Simulation summary

formula, symmetry, case, method, remark, result
4H-silicon carbide, -, "complex of P replacing Si and antisite C on the Si sublattice, 4H polytype, charge 0, spin 1/2, on the quasi-cubic site of Si and the quasi-cubic site of Si, about C1 symmetry, nucleus: C with 1 P at 1.71 Å and 2 Si at 1.82 to 1.83 Å, 2.64 Å from the atom with the most spin", HSE, this charge is never the stable one, isotropic ¹³C hyperfine coupling a 42.1 MHz; axial ¹³C hyperfine coupling b (A∥ = a + 2b) 3.48 MHz; net spin on the atom (in its Voronoi cell) 0.040 electrons; net s spin on the atom (in its PAW sphere) 0.006 electrons; net p spin on the atom (in its PAW sphere) 0.017 electrons
C, Fd-3m, "Pt on C's site, charge +1, spin 1/2, about C3v symmetry, nucleus: C with 4 C at 1.50 to 1.56 Å and 1 Pt at 2.52 Å, 1.5 Å from the atom with the most spin, mean of 3 alike", r²SCAN on HSE06 geometries, in a test radical the isotropic part was over 25% off the all-electron value, isotropic ¹³C hyperfine coupling a -18.5 MHz; axial ¹³C hyperfine coupling b (A∥ = a + 2b) 1.00 MHz